Simulation summary

* Ti<sub>4</sub>Nb<sub>4</sub>Si<sub>5</sub>Ge<sub>3</sub> (space group No. 6), uniaxial [100] strain of +1.5%: PBEsol longest Ge–neighbour distance in the first coordination sphere 3.121 Å, average strain perpendicular to the loading direction -0.595 %
* Pt<sub>3</sub>PdGe<sub>2</sub>Si<sub>2</sub> (space group No. 6), +1% (001) biaxial strain: PBEsol longest Ge–neighbour distance in the first coordination sphere 2.984 Å, strain component in the direction normal to (001) -1.057 %
* Y2Ru2GeSi (space group Pmn21), +0.5% uniaxial strain along [100]: PBE longest Ge–neighbour distance in the first coordination sphere 2.593 Å, average strain perpendicular to the loading direction -0.206 %
* Si<sub>5</sub>Ge<sub>2</sub>CSn<sub>2</sub> (space group No. 44), pressure: 6 GPa: PBEsol longest Ge–neighbour distance in the first coordination sphere 2.382 Å, (V − V<sub>0</sub>)/V<sub>0</sub> -6.117 %
* Sn<sub>3</sub>GeO<sub>4</sub> (space group No. 12), uniaxial [001] strain of +3%: rev-vdW-DF2 longest Ge–neighbour distance in the first coordination sphere 1.982 Å, average strain perpendicular to the loading direction -0.255 %
* barium monogermanide (space group No. 63), uniaxial [001] strain of -2%: PBEsol longest Ge–neighbour distance in the first coordination sphere 2.593 Å, average strain perpendicular to the loading direction 0.413 %
* Ta<sub>10</sub>Ge<sub>5</sub>Si (space group No. 42), +2.4% (001) biaxial strain: PBEsol longest Ge–neighbour distance in the first coordination sphere 3.056 Å, strain component in the direction normal to (001) -1.736 %
* Ge<sub>4</sub>SSe<sub>3</sub> (space group No. 25), pressure: 3 GPa: rev-vdW-DF2 longest Ge–neighbour distance in the first coordination sphere 2.784 Å, (V − V<sub>0</sub>)/V<sub>0</sub> -6.974 %